Compound & Symmetry & Method & Hole mass (harmonic mean over directions) [m_e] \\
\hline
Pb2SSe & Amm2 & rev-vdW-DF2 & 0.222 \\